DFT results

A neutral O interstitial in La6PtSe5 in C2/m (36-atom cell) was studied in GAM, where its density of states within about 0.4 eV of the Fermi energy equals 1.149 states/eV per atom. Within PET-OMAD-S (machine-learned potential), In2AlGaP2As2 in P2 is found to have a Voigt–Reuss–Hill shear modulus of 31.54 GPa, a VRH Young's modulus of 81.46 GPa, a mixing energy relative to InGaPAs and InAlPAs in the P2221 structure of 1.073 meV per atom, a polycrystalline Poisson's ratio ν (Hill average) of 0.291, an empirical Vickers hardness estimate of 4.762 GPa and a polycrystalline longitudinal elastic wave velocity vl of 4.800 km/s. Within BEEF-vdW, Hf2VMo3Si3 in Amm2 is found to have a volume per atom of 16 Å^3/atom. Within PBEsol+U, elpasolite Rb2NaCuF6 is found to have a net spin moment of 0.2 μ_B/atom.